ZrScGe (P4/nmm) | DFT (LDA) | volume: 19.7 Å³ per atom